DFT results

When Ge2SSe (P21/m) is calculated with rev-vdW-DF2, the mean interlayer spacing ⟨d⟩ is 5.376 Å.